Computed values

## ordered Hf₀.₅Zr₀.₅O₂ in Pc, substitutional nitrogen impurity at the oxygen site complexed with a substitutional carbon impurity at the oxygen site (N_{O}–C_{O}), polar orthorhombic phase, Hf and Zr in alternate (001) planes, charge -1, at a 4-fold site of O and a 3-fold site of O, C1 symmetry, local vibrational mode: the only one, mainly a stretch of N-C
RPBE at r2SCAN's lattice results
remark: its lab check passed, but had no case like this
harm. freq.: 843 cm⁻¹

## amorphous In-Ga-Zn-O (In:Ga:Zn = 5:1:3), Zn atom (neighbours O at 1.98, 2.00, 2.06 and 2.35 Å; H at 1.68 Å; nearest metal Zn at 2.65 Å; 1.68 Å from the defect) at interstitial H (charge -1; as H on metal; nearest metals Zn at 1.7 Å, In at 1.9 Å, Zn at 2.6 Å, In at 3.2 Å and In at 3.3 Å)
LAK on r2SCAN geometries results
remark: such values missed their lab check; a learned potential made the glass; usually not the lowest form at this charge; includes a lasting rearrangement of the glass
QCC C_Q for Zn-67: 17.9 MHz
asymmetry parameter η of the electric field gradient tensor: 0.70

## 2H-WSe2 in P63/mmc, Ta on W's site next to a vacancy of Se, 2H polytype, at the measured lattice, charge -1
DFT (r2SCAN) results
remark: such values missed their lab check, which had only other elements
average change in selenium 3d binding energy from its perfect-crystal value for 2 atoms 4.1 Å from the defect center (initial-state approximation): -0.33 eV
average change in tungsten 4f binding energy from its perfect-crystal value for 2 atoms 4.3 Å from the defect center (initial-state approximation): -0.43 eV

## cubic hafnium(III) nitride in Fm-3m, O_N at the (111) CTB with a cation twin plane
PBEsol on r2SCAN geometries results
remark: not checked against measurements; the reference site may not be converged
segregation energy at the site closest to the fault plane (negative = bound): -0.107 eV

## m-hafnium(IV) oxide, oxygen self-interstitial complexed with a substitutional tungsten impurity at the hafnium site (Oᵢ–W_{Hf}), charge +1, spin 1/2, about C1 symmetry, nucleus: Hf with 7 O at 2.05 to 2.27 Å, 3.05 Å from the atom with the most spin
hybrid DFT (HSE06) results
remark: this charge is never the stable one; the isotropic part lacks core polarization
¹⁷⁷Hf isotropic hyperfine parameter a_iso: -10.7 MHz
¹⁷⁷Hf anisotropic hyperfine parameter b (A∥ = a + 2b): -0.36 MHz

## wurtzite zinc monoxide, substitutional sodium impurity at the zinc site complexed with a substitutional silver impurity at the zinc site (Na_{Zn}–Ag_{Zn}), lowest-energy structure taken separately for each charge
DD-r2SCAN results
remark: the pair may not be bound; not checked against measurements
defect relaxation volume in charge state -2 at EF = E_VBM: 11.5 Å3
relaxation volume for q = -2, EF at the CBM: 6.5 Å3
dE_f/dε_∥ ((001) biaxial strain, tension positive, charge state -2, EF = E_VBM): -132 meV/%
formation energy strain slope, uniaxial tension ∥ [100], q = -2, EF − E_VBM = 0: -36 meV/%

## clean (0001) surface of ruthenium, band of the antisymmetric C-H stretch of CH3 bonded to Si (3 modes per cell) at the reacting site after the step SiMe3* → SiMe2* + Me* (earlier: SiMe3(NMe2) dissociates at its bond to NMe2), lateral cell size 1.0 nm²
r2SCAN+rVV10 results
remark: not checked against measurements; the product may have lower forms
infrared intensity I⊥ (per cell, field perpendicular to the surface plane): 1.9 km/mol

## amorphous ternary oxide containing indium and gallium in a mole ratio of 1 to 5, O atom (bonded to 1 In and 2 Ga; 3.66 Å from the defect) at interstitial H (charge -1; as a hydroxyl; nearest metals Ga at 2.2 Å, Ga at 2.4 Å, In at 2.7 Å, In at 3.0 Å and Ga at 3.2 Å)
HSE06 on r2SCAN geometries results
remark: such values missed their lab check; a learned potential made the glass; metals trap two of the electrons, and in HSE06 such forms are almost never as stable as charge +1; includes a lasting rearrangement of the glass
¹⁷O quadrupolar coupling constant C_Q: 5.02 MHz

## in-plane Ge diffusion at the Rh(111)/TiN(111) coincidence interface (Ti-terminated TiN), lattices matched 16:13 by surface cells, in-plane rotation 13.9°, TiN lattice strained to fit by -0.4% and -0.4%
DFT (r2SCAN) results
remark: this method missed its lab check; an idealized interface; metastable, as the host can rebuild around the defect
segregation energy, E_seg, with respect to the most stable bulk site in Rh (negative for attraction): -0.09 eV

## F-covered AlN(0001) (3 F per 4 topmost Al), surface Al atom (bonded to F and 3 N; 1.7 Å below the adsorbate-free surface's top heavy atom) beside reacted SiH2Cl2 (split into ClH2Si (on Al and F) and Cl (on Al)), coverage = 1.00/nm2
r2SCAN ΔSCF on r2SCAN+rVV10 geometries results
remark: its lab check passed, but had no case like this; the slab has an unscreened polarization field; the slab's own field lowers the top's lines by roughly 0.55 eV against the substrate's; its calibration, in a metal, may not carry over; other products may be lower
Al 2p3/2 core-level binding energy (CLBE, from the surface's pre-adsorption vacuum level, aligned to one measured peak): 79.73 eV

## (111) face of bare nickel, ordered monolayer of the phosphonic acid C18H39O3P (R-PO(OH)2 → RPO3* + H2, R = octadecyl), 3.21 molecules/nm², 1 per cell
optB88-vdW on rev-vdW-DF2 geometries results
remark: not checked against measurements
energy of reaction per attached molecule starting from the unfunctionalised substrate and the gas (negative if downhill): -2.91 eV

## (10-10)-oriented β-Si₃N₄ with 4.5 NH₂ and 4.5 NH surface species per nm², band of the rock of CH3 bonded to N (the highest in wavenumber of 3 such; 3 modes per cell) at the reacting site after the step N-H* + Hf(NMe2)4 → N-Hf(NMe2)3* + HNMe2, lateral cell size 1.3 nm²
rev-vdW-DF2 results
remark: such values missed their lab check in r2SCAN+rVV10; the product may have lower forms
ω_harm (intensity-weighted mean): 1230 cm⁻¹

## gaseous Cu(CNMe), name: (methyl isocyanide)copper
binary-encounter-Bethe (BEB) theory on G0W0 levels//ωB97X-D3(BJ) results
remark: not checked against measurements
total electron ionization cross section at 8 eV: 1.10 Å²
total electron ionization cross section at 10 eV: 1.93 Å²
total electron ionization cross section at 12 eV: 2.73 Å²
total electron ionization cross section at 15 eV: 3.82 Å²
total electron ionization cross section at 20 eV: 5.77 Å²
total electron ionization cross section at 30 eV: 8.63 Å²

## hydroxylated α-Al₂O₃(0001) surface bearing 15.3 bridging OH per nm², reaction O-H* + Ti(OEt)4 → O-Ti(OEt)3* + EtOH (first ligand exchange), periodic cell with a 1.37 nm² cross section
HSE06-D3(BJ)//r2SCAN+rVV10 results
calculated electronic gap of the thin slab model with its surface states prior to the reaction step: 5.60 eV
E_HOMO − E_vac of the slab before the reaction step: -6.36 eV
slab LUMO energy relative to vacuum before the reaction step: -0.76 eV
calculated E_LUMO − E_HOMO of the thin slab in the TS configuration (surface states counted): 5.26 eV
calculated final-state band gap Eg of the thin slab (with surface states, without any gas-phase product): 5.15 eV
highest occupied level of the slab relative to the vacuum level after the reaction and removal of any gaseous product: -6.42 eV

## 4H-SiC in P63mc, B on C's site next to Mg on Si's site, on the quasi-cubic site of C and the quasi-cubic site of Si, net spin 1 μB at charge +2 and 2 μB at charge +1
hybrid DFT (HSE06) results
remark: it has rearranged away from the named sites; one charge is never the lowest (negative U); the same atoms are lower as another defect; such energies were too low in their lab check
photon energy of vertical emission on electron capture at charge +2, if radiative: 1.15 eV
vertical optical transition energy for electron ionization at q = +1: 2.07 eV
vertical PL energy, valence band hole captured by the defect at q = +1: 1.08 eV
optical ionization energy (vertical) for hole detrapping from charge +2: 1.99 eV

## zinc blende GaN co-doped with 8.33% Zn and 8.33% Sn on the cation sites, no applied stress, one SQS realization with cell contents Ga₄₀Zn₄Sn₄N₄₈
DFT (LDA) results
remark: the same calculation in HSE06 missed its lab check
calculated band-gap energy (counting any defect levels): 0.97 eV

## borophosphosilicate glass with three B and two P to 14 Si (modelled as Si28B6P4O75), reaction Si-O + H2S → Si-SH + H-O of one molecule with one Si-O bond, at one 1.62 Å bond picked as typical, with the attacked Si bonded to 4 O, and the leaving O to 2 Si at an angle of 136° to the bond
r2SCAN+rVV10 results
remark: the glass is a bond-switching model
zero-point energy correction to the pre-reaction complex energy (relative to the free gas and the empty glass): 0.10 eV
zero-point energy correction to the transition-state energy relative to the free gas and the empty glass: 0.01 eV
reaction-energy zero-point correction ΔZPE (free gas and pristine glass as reference): 0.15 eV

## the reaction CoH(PF3)4* → CoH(PF3)3* + PF3* on Co/Si-terminated CoSi(100) precovered with 3.8 I per nm², 1.56 nm² cell
rev-vdW-DF2 results
remark: this method missed its lab check on clean surfaces' barriers; the search may have missed a lower arrangement of the layer; the clean surface's value is doubtful
change in transition-state energy from the clean surface, with both energies relative to the gas: 0.88 eV

## gas-phase ligand exchange W((CH3)3CN)2(N(CH3)2)2 + BH3 → WH((CH3)3CN)2(N(CH3)2) + BH2N(CH3)2
r2SCAN-D4//ωB97X-D3(BJ) results
remark: not checked against measurements
enthalpy change at 298 K from the separated reactants to the singlet activated complex of step 2 of 2: -96.8 kJ/mol

## gaseous Cr(C2H4)(CO)5, name: pentacarbonyl(ethylene)chromium
binary-encounter-Bethe (BEB) theory on G0W0 levels//ωB97X-D3(BJ) results
remark: not checked against measurements
kiz (Maxwellian, Te = 2 eV): 7.8e-16 m³/s
kiz (Maxwellian, Te = 3 eV): 4.9e-15 m³/s
kiz (Maxwellian, Te = 5 eV): 2.9e-14 m³/s
kiz (Maxwellian, Te = 10 eV): 1.5e-13 m³/s

## Si-N cleavage reaction in the SiN_x wet etch by aqueous H₃PO₄ (model cluster SiF₃-NHSiH₃), microsolvated with 1 extra H2O, 1 mol·L⁻¹ etchant, associative (via adduct)
DLPNO-CCSD(T)/CBS//B3LYP-D4 plus ωB97M-V/SMD solvation results
remark: this method missed its lab check
Gibbs energy ΔG at 25 °C of the third intermediate (an adduct) referenced to infinitely separated reactants: -19.2 kJ/mol
ΔG‡(TS4) vs. separated reactants, Si-N breaks, 2 H transfers, 25 °C: 30.4 kJ/mol
Gibbs free energy change from the separated reactants to the product complex at 25 °C: -43.9 kJ/mol

## hexagonal Ti₂AlN in P6₃/mmc, vacancy-mediated migration of manganese, Al-site substitutional–vacancy pair, vacancy also on the Al site
PBEsol on r2SCAN geometries results
remark: the same calculation in r2SCAN missed its lab check
Ea for diffusion at constant cv: 0.83 eV

## Si–N bond cleavage in Si(CH₃)(OH)₂-NHSiH₃ (SiCN cluster model) by OH⁻ and N(CH₃)₄⁺ in aqueous solution, 1 M pre-complexed etchant, +3 explicit H2O, associative route
ωB97M-V/SMD//B3LYP-D4 results
remark: this method missed its lab check; ωB97M-V's Si-N barriers are far below those from measured etch rates
gas-phase electronic component of the free-energy barrier at 25 °C: -1.3 kJ/mol
implicit solvation term in ΔG‡ (25 °C): 63.5 kJ/mol
zero-point vibrational energy (ZPVE) contribution to the Gibbs energy of activation at 25 °C: -2.0 kJ/mol
thermal correction to ΔH‡ at 25 °C (ZPE not included): -6.8 kJ/mol
ΔG‡ − ΔH‡ at 25 °C (entropic term, −TΔS‡): 16.5 kJ/mol

## cubic titanium(IV) carbide in Fm-3m, migration of the chlorine interstitial, resting configuration: Cl substitutes for C and expels it, in Cl₂ gas at 1 bar, ideal dilute solution without compound formation
r2SCAN+rVV10 + harmonic transition-state theory on rescaled r2SCAN geometries and vibrations results
remark: not checked against measurements; the lowest interstitial has a host atom off its site, which may take a high barrier to reach; the small cell strains the saddle, raising its energy; a lower path may have been missed
log10 permeability in atoms/(m·s) at 100 °C: -113.5
log10 permeability in atoms/(m·s) at 400 °C: -54.5
log10 permeability in atoms/(m·s) at 800 °C: -27.1

## TaH3(cyclo[CCHCHCHCH])Cp adsorbed on N-terminated ε-TaN(10-11)
r2SCAN+rVV10//rev-vdW-DF2 results
remark: the same calculation in rev-vdW-DF2 missed its lab check; an adsorbate's ring lies on the surface, and has nearly left its metal
formation energy relative to Ta(s), CH₄(g) and H₂(g): 6.57 eV

## the reaction MoHCp(CO)3* → MoHCp(CO)2* + CO* on Mo(110) precovered with 11.4 O per nm², 1.75 nm² cell
rev-vdW-DF2 results
remark: the layer has a lower arrangement that the search missed
breaking Mo-C bond distance at the TS: 2.77 Å
absolute value of the transition-state imaginary frequency, frozen slab: 12 cm⁻¹
net QTAIM charge on the adsorbate in the transition state: -1.20 e
ZPE correction to Ea,fwd: 0.00 eV

## AlN:Ca,Zr (16.7 and 16.7 cat%, respectively), layered hexagonal structure with the layers fixed flat, on a wurtzite-phase (0001) template at +2% epitaxial strain, single quasirandom Al₃₂Ca₈Zr₈N₄₈ supercell
DFT (r2SCAN) results
remark: not checked against measurements
a-axis length: 3.376 Å
c-axis lattice parameter: 4.583 Å

## amorphous In-Ga oxide (In:Ga = 1:2), Ga atom (bonded to 4 O; to 5 O without the defect; 2.61 Å from the defect) at interstitial H (charge -1; as a hydroxyl; nearest metals Ga at 2.4 Å, Ga at 2.5 Å, Ga at 2.6 Å, Ga at 2.6 Å and In at 2.8 Å)
HSE06 on r2SCAN geometries results
remark: such values missed their lab check; a learned potential made the glass; metals trap two of the electrons, and in HSE06 such forms are almost never as stable as charge +1; includes a lasting rearrangement of the glass
⁷¹Ga quadrupolar coupling constant C_Q: -14.0 MHz

## Si0.5Ge0.5(100), with OH on each dimer's Si and H on its Ge, on alternate sides of the row, surface Ge atom (bonded to H, Si and Ge, and to Ru of the adsorbate; 1.4 Å below the adsorbate-free surface's top heavy atom) beside reacted RuO4 (split into O2Ru (on Ge and Si), O (on Si) and O (on Ge and Si)), coverage 0.82 per nm²
PBEsol ΔSCF on r2SCAN+rVV10 geometries results
remark: its lab check passed, but had no case like this; one random arrangement of the alloy; a 3p hole stands in for the 3d one; other products may be lower
Ge 3d5/2 core-level binding energy (CLBE, from the surface's pre-adsorption vacuum level, aligned to one measured peak): 33.46 eV
EB(Ge 3d5/2) − EB(substrate Ge 3d5/2): 0.09 eV

## clean (111) surface of aluminum, Ta atom (bonded to 5 Cl, and to 4 Al of the surface) of intact adsorbed TaCl5, coverage = 0.91/nm2
r2SCAN ΔSCF on r2SCAN+rVV10 geometries results
remark: its lab check passed, but had no case like this; its calibration, in a metal, may not carry over; less sure for a transition metal in a compound
Ta 4f7/2 binding energy (referenced to the Fermi level, calibrated to one measured line): 23.97 eV

## clean (0001) surface of cobalt, O atom (in C11H10Co2O5; bonded to C; O-C 1.18 Å) of the adsorbed product of the step CCTBA → CO* + C11H10Co2O5* (CCTBA dissociates at its Co-C bond), coverage = 1.19/nm2
PBEsol ΔSCF on r2SCAN+rVV10 geometries results
remark: not checked against measurements; the product may have lower forms
ΔEB(O 1s) + Φ(adsorbate-free surface), relative to gaseous Co2(CO)6(HC≡CtBu), O bonded to C: -3.16 eV

## bromine-terminated germanium (111) with one Ge-Br bond per top-layer atom, etch step (*Ge)3GeBr + HF(g) → (*Ge)2GeBrF + *GeH (HF breaking the Ge-Ge back bond), periodic slab with a lateral area of 1.25 nm²
rev-vdW-DF2//r2SCAN+rVV10 results
remark: not checked against measurements; other bonds change too; the product probably lies well above its usual form
reaction energy ΔEr (product relative to isolated reactants): 1.53 eV